DFT results

SOGGA11 predicts that C₆H₈Cl₆Cu₂N₄ in P1̄ (ε_biax = -0.8% in the (001) plane) (remark: not the ground state) has a largest spin moment on one atom of 0.536 μB.

HSE03 predicts that Hf1 O8 V3 in C2/m has a largest spin moment on one atom of 1.044 μB.

hybrid DFT (HSE06) predicts that Cu1 Mn1 Na1 Se2 in Cm (ε_biax = +0.8% in the (001) plane) has a largest spin moment on one atom of 4.394 μB.

MS0 predicts that Mg1 Ni1 O6 Sn2 in R3 has a largest spin moment on one atom of 1.717 μB.